DFT results

HfV$_{2}$O$_{7}$ (space group No. 205), $\mathrm{Zr_{V}}$, 1 of 8 replaced; r2SCAN+rVV10; substitution energy 1.0 eV
HfZr$_{5}$TiN$_{7}$ (space group No. 8), $\mathrm{O_{N}}$ (site 6 of 7), 1 of 21 replaced; MACE-MPA-0 (machine-learned potential); substitution energy -1.5 eV
LaBr$_{2}$, $\mathrm{S_{Br}}$ in a sheet, 1 of 24 replaced; PBEsol; substitution energy -0.1 eV
Ta$_{3}$Sn (space group No. 223), $\mathrm{As_{Sn}}$, 1 of 8 replaced; LDA (remark: doubtful: it includes the strain energy of another functional's geometry); substitution energy -0.5 eV
Cd$_{3}$Zn$_{4}$O$_{7}$ (space group No. 8), $\mathrm{Cu_{Zn}}$ (site 3 of 4), 1 of 12 replaced; BEEF-vdW (remark: doubtful: it includes the strain energy of another functional's geometry); substitution energy 2.4 eV
WO3 (space group P-421m), Li substituting for W, 1 in 8; r2SCAN; substitution energy 9.1 eV
BaAu$_{3}$Si (space group No. 107), $\mathrm{Li_{Au}}$ (9-fold site), 1 of 15 replaced; HSE06; substitution energy -0.1 eV
KBa$_{2}$BiO$_{5}$ (space group No. 71), $\mathrm{S_{O}}$ (next to 1 Bi), 1 of 20 replaced; MS0 (remark: doubtful: it includes the strain energy of another functional's geometry); substitution energy 1.8 eV